N12 predicts that MgZn5Se6 (Pmm2) has a directional harmonic mean hole mass ⟨1/mh*⟩⁻¹ of 0.292 mₑ.
SCAN+rVV10 gives Rb2YScS4 (P-3m1, #164) a directional harmonic mean hole mass ⟨1/mh*⟩⁻¹ of 0.675 mₑ.
GAM predicts that Be2CdZnS4 (P3m1) has a directional harmonic mean hole mass ⟨1/mh*⟩⁻¹ of 0.711 mₑ, a VRH shear modulus G of 32.97 GPa, a Hill-averaged Young's modulus of 85.02 GPa, an elastic stiffness constant C11 of 105.5 GPa and an elastic stiffness constant C12 of 44.92 GPa.
r2SCAN-L predicts that Ag3PS4 (P-43m) has a directional harmonic mean hole mass ⟨1/mh*⟩⁻¹ of 0.836 mₑ.
HSE06+D3(BJ) gives HfZrPt2S6Se2 (Cm, #8) a directional harmonic mean hole mass ⟨1/mh*⟩⁻¹ of 0.641 mₑ, a VRH shear modulus G of 37.18 GPa, a Hill-averaged Young's modulus of 90.44 GPa, a highest Γ-point phonon frequency of the simulation cell of 351.6 1/cm, an excess enthalpy over a mechanical mixture of P3m1 ZrPtS3Se and P3m1 HfPtS3Se of 0.254 meV/atom and a Poisson's ratio (Voigt–Reuss–Hill average) of 0.216.
MS0 gives CdPb2I6 (C2/m, #12) a directional harmonic mean hole mass ⟨1/mh*⟩⁻¹ of 0.797 mₑ.
GLLB-SC gives CaGeTeSe (P2/m, #10) a directional harmonic mean hole mass ⟨1/mh*⟩⁻¹ of 0.749 mₑ.
r2SCAN gives Li2AgAuHfS4 (I222) a directional harmonic mean hole mass ⟨1/mh*⟩⁻¹ of 0.791 mₑ.